non-crystalline In–Ga–Zn oxide with [In]:[Ga]:[Zn] = 1:4:1, O atom (neighbours Ga at 1.85 Å (which has 3 O), Zn at 1.95 Å (4 O), In at 2.06 Å (6 O); 3.23 Å from the defect) at an O vacancy (charge 0; the missing O was bonded to 3 Ga; nearest metals Ga at 1.4 Å, Ga at 1.6 Å, Ga at 2.1 Å, Ga at 2.8 Å and Ga at 3.4 Å), 1 eV broadening, energy scale calibrated to ZnO's measured peak
functional: r2SCAN with half a core hole
remark: such values missed their lab check; a learned potential made the glass
photon energy at which the O K-edge absorption cross section first reaches 0.25 Mb: 531.52 eV
normalized first moment of the O K-edge XAS spectrum over 528–548 eV: 539.10 eV
location of the 1st of 4 maxima in the O K-edge absorption cross-section: 536.1 eV
energy of the 2nd of 4 maxima in the oxygen K-edge X-ray absorption spectrum: 539.1 eV
O K-edge XANES peak position (peak 3 of 4): 540.7 eV
O K-edge XAS peak position (4th of 4 peaks): 544.3 eV

amorphous In-Ga-O with In:Ga = 1:2, O atom (neighbours Ga at 1.96 Å (which has 6 O), Ga at 1.98 Å (5 O), In at 2.18 Å (6 O), In at 2.26 Å (5 O)), defect-free, quenched sample 1, 1 eV broadening, energy scale calibrated to ZnO's measured peak
functional: r2SCAN with half a core hole
remark: such values missed their lab check; a learned potential made the glass
photon energy at which the O K-edge absorption cross section first reaches 0.25 Mb: 532.33 eV
normalized first moment of the O K-edge XAS spectrum over 528–548 eV: 539.14 eV
location of the 1st of 3 maxima in the O K-edge absorption cross-section: 533.8 eV
energy of the 2nd of 3 maxima in the oxygen K-edge X-ray absorption spectrum: 536.3 eV
O K-edge XANES peak position (peak 3 of 3): 540.4 eV

amorphous Ga-Zn-O with Ga:Zn = 1:5, O atom (neighbours Zn at 1.96 Å (which has 4 O), Zn at 1.97 Å (3 O), Zn at 2.05 Å (4 O), Zn at 2.09 Å (4 O); 2.95 Å from the defect) at an O vacancy (charge 0; the missing O was bonded to 2 Ga and 1 Zn; nearest metals Ga at 1.6 Å, Ga at 1.8 Å, Zn at 2.5 Å, Zn at 3.0 Å and Zn at 3.4 Å), 1 eV broadening, energy scale calibrated to ZnO's measured peak
functional: r2SCAN with a full core hole
remark: such values missed their lab check; a learned potential made the glass
photon energy at which the O K-edge absorption cross section first reaches 0.25 Mb: 531.66 eV
normalized first moment of the O K-edge XAS spectrum over 528–548 eV: 538.80 eV
location of the 1st of 3 maxima in the O K-edge absorption cross-section: 533.5 eV
energy of the 2nd of 3 maxima in the oxygen K-edge X-ray absorption spectrum: 539.0 eV
O K-edge XANES peak position (peak 3 of 3): 544.2 eV

amorphous Ga-Zn oxide (Ga:Zn = 5:1), O atom (neighbours Ga at 1.84 Å (which has 4 O), Ga at 1.85 Å (4 O), Ga at 2.15 Å (5 O)), defect-free, quenched sample 1, 1 eV broadening, energy scale calibrated to ZnO's measured peak
functional: r2SCAN with a full core hole
remark: such values missed their lab check; a learned potential made the glass
photon energy at which the O K-edge absorption cross section first reaches 0.25 Mb: 532.43 eV
normalized first moment of the O K-edge XAS spectrum over 528–548 eV: 538.73 eV
location of the 1st of 3 maxima in the O K-edge absorption cross-section: 534.3 eV
energy of the 2nd of 3 maxima in the oxygen K-edge X-ray absorption spectrum: 536.6 eV
O K-edge XANES peak position (peak 3 of 3): 539.6 eV

amorphous phase of InGaZnO4 (3 K/ps quench), O atom (neighbours Ga at 1.83 Å (which has 5 O), In at 2.10 Å (6 O), In at 2.15 Å (5 O)), defect-free, quenched sample 7, 1 eV broadening, energy scale calibrated to ZnO's measured peak
functional: r2SCAN with half a core hole
remark: such values missed their lab check; a learned potential made the glass
photon energy at which the O K-edge absorption cross section first reaches 0.25 Mb: 531.53 eV
normalized first moment of the O K-edge XAS spectrum over 528–548 eV: 538.90 eV
location of the 1st of 2 maxima in the O K-edge absorption cross-section: 533.3 eV
energy of the 2nd of 2 maxima in the oxygen K-edge X-ray absorption spectrum: 539.1 eV

non-crystalline In–Ga–Zn oxide with [In]:[Ga]:[Zn] = 2:3:1, O atom (neighbours Ga at 1.85 Å (which has 4 O), Ga at 1.91 Å (4 O), In at 2.29 Å (5 O); 1.82 Å from the defect) at an O vacancy (charge +2; the missing O was bonded to 1 In, 2 Ga and 1 Zn; nearest metals Ga at 1.9 Å, Ga at 2.2 Å, Zn at 2.3 Å, In at 2.7 Å and Ga at 3.0 Å), 1 eV broadening, energy scale calibrated to ZnO's measured peak
functional: LAK with a full core hole on r2SCAN geometries
remark: such values missed their lab check; a learned potential made the glass
photon energy at which the O K-edge absorption cross section first reaches 0.25 Mb: 532.09 eV
normalized first moment of the O K-edge XAS spectrum over 528–548 eV: 538.52 eV
location of the 1st of 4 maxima in the O K-edge absorption cross-section: 533.4 eV
energy of the 2nd of 4 maxima in the oxygen K-edge X-ray absorption spectrum: 537.0 eV
O K-edge XANES peak position (peak 3 of 4): 540.1 eV
O K-edge XAS peak position (4th of 4 peaks): 544.3 eV

non-crystalline In–Ga–Zn oxide with [In]:[Ga]:[Zn] = 1:1:2, O atom (neighbours Zn at 1.95 Å (which has 4 O), In at 2.12 Å (6 O), In at 2.14 Å (5 O), In at 2.29 Å (6 O)), defect-free, quenched sample 7, 1 eV broadening, energy scale calibrated to ZnO's measured peak
functional: LAK with a full core hole on r2SCAN geometries
remark: such values missed their lab check; a learned potential made the glass
photon energy at which the O K-edge absorption cross section first reaches 0.25 Mb: 531.37 eV
normalized first moment of the O K-edge XAS spectrum over 528–548 eV: 538.50 eV
location of the 1st of 3 maxima in the O K-edge absorption cross-section: 532.9 eV
energy of the 2nd of 3 maxima in the oxygen K-edge X-ray absorption spectrum: 536.2 eV
O K-edge XANES peak position (peak 3 of 3): 540.6 eV

amorphous Ga-Zn oxide (Ga:Zn = 1:2), O atom (neighbours Zn at 1.86 Å (which has 4 O), Zn at 1.88 Å (4 O), Zn at 1.91 Å (4 O)), defect-free, quenched sample 5, 1 eV broadening, energy scale calibrated to ZnO's measured peak
functional: r2SCAN with a full core hole
remark: such values missed their lab check; a learned potential made the glass
photon energy at which the O K-edge absorption cross section first reaches 0.25 Mb: 531.89 eV
normalized first moment of the O K-edge XAS spectrum over 528–548 eV: 538.59 eV
location of the 1st of 5 maxima in the O K-edge absorption cross-section: 533.7 eV
energy of the 2nd of 5 maxima in the oxygen K-edge X-ray absorption spectrum: 536.0 eV
O K-edge XANES peak position (peak 3 of 5): 539.0 eV
O K-edge XAS peak position (4th of 5 peaks): 542.1 eV

amorphous In-Ga-O with In:Ga = 3:1, O atom (neighbours Ga at 1.86 Å (which has 4 O), In at 2.09 Å (5 O), In at 2.22 Å (5 O); 2.57 Å from the defect) at an O vacancy (charge 0; the missing O was bonded to 3 In and 1 Ga; nearest metals Ga at 1.6 Å, In at 2.0 Å, In at 2.3 Å, In at 2.7 Å and Ga at 3.4 Å), 1 eV broadening, energy scale calibrated to ZnO's measured peak
functional: LAK with a full core hole on r2SCAN geometries
remark: such values missed their lab check; a learned potential made the glass; it may ionize in a larger cell
photon energy at which the O K-edge absorption cross section first reaches 0.25 Mb: 531.34 eV
normalized first moment of the O K-edge XAS spectrum over 528–548 eV: 537.94 eV
location of the 1st of 3 maxima in the O K-edge absorption cross-section: 534.0 eV
energy of the 2nd of 3 maxima in the oxygen K-edge X-ray absorption spectrum: 536.5 eV
O K-edge XANES peak position (peak 3 of 3): 540.5 eV

amorphous Ga-Zn oxide (Ga:Zn = 1:1), O atom (neighbours Ga at 1.83 Å (which has 4 O), Zn at 1.92 Å (3 O), Zn at 1.92 Å (4 O); 2.86 Å from the defect) at an O vacancy (charge 0; the missing O was bonded to 1 Ga and 2 Zn; nearest metals Ga at 1.5 Å, Zn at 1.6 Å, Zn at 1.7 Å, Zn at 3.5 Å and Zn at 3.6 Å), 1 eV broadening, energy scale calibrated to ZnO's measured peak
functional: LAK with a full core hole on r2SCAN geometries
remark: such values missed their lab check; a learned potential made the glass
photon energy at which the O K-edge absorption cross section first reaches 0.25 Mb: 531.82 eV
normalized first moment of the O K-edge XAS spectrum over 528–548 eV: 538.70 eV
location of the 1st of 4 maxima in the O K-edge absorption cross-section: 533.1 eV
energy of the 2nd of 4 maxima in the oxygen K-edge X-ray absorption spectrum: 534.9 eV
O K-edge XANES peak position (peak 3 of 4): 536.9 eV
O K-edge XAS peak position (4th of 4 peaks): 544.8 eV

non-crystalline In–Ga–Zn oxide with [In]:[Ga]:[Zn] = 1:1:4, O atom (of a hydroxyl; neighbours Ga at 1.87 Å (which has 4 O), Ga at 1.94 Å (5 O); H at 0.990 Å; 0.99 Å from the defect) at interstitial H (charge +1; as a hydroxyl; nearest metals Zn at 2.3 Å, Ga at 2.4 Å, Zn at 2.5 Å, Ga at 2.6 Å and Zn at 3.1 Å), 1 eV broadening, energy scale calibrated to ZnO's measured peak
functional: r2SCAN with half a core hole
remark: such values missed their lab check; a learned potential made the glass; includes a lasting rearrangement of the glass
photon energy at which the O K-edge absorption cross section first reaches 0.25 Mb: 534.19 eV
normalized first moment of the O K-edge XAS spectrum over 528–548 eV: 540.62 eV
location of the 1st of 2 maxima in the O K-edge absorption cross-section: 537.0 eV
energy of the 2nd of 2 maxima in the oxygen K-edge X-ray absorption spectrum: 540.6 eV

amorphous In-Zn-O with In:Zn = 1:5, O atom (of a hydroxyl; neighbours Zn at 1.97 Å (which has 5 O), Zn at 2.03 Å (5 O), Zn at 2.10 Å (5 O); H at 0.969 Å; 0.97 Å from the defect) at interstitial H (charge +1; as a hydroxyl; nearest metals Zn at 2.4 Å, Zn at 2.5 Å, Zn at 2.6 Å, Zn at 2.6 Å and Zn at 2.7 Å), 1 eV broadening, energy scale calibrated to ZnO's measured peak
functional: r2SCAN with half a core hole
remark: such values missed their lab check; a learned potential made the glass; includes a lasting rearrangement of the glass
photon energy at which the O K-edge absorption cross section first reaches 0.25 Mb: 533.96 eV
normalized first moment of the O K-edge XAS spectrum over 528–548 eV: 540.33 eV
O K-edge absorption peak energy (single peak): 539.0 eV